First-principles data

oxygen vacancy with incorporated nitrogen near the interface between amorphous Al₂O₃ and the amorphous In₃GaZn₂O₈ beneath it, 0.4 Å into the a-In₃GaZn₂O₈ from interface 1 by r2SCAN (remark: one site in one model; the glass itself may hold the carrier; the same calculation in HSE06 missed its lab check) → Fermi level above the amorphous In₃GaZn₂O₈ VBM at which charge states +1 and 0 have equal formation energy 0.29 eV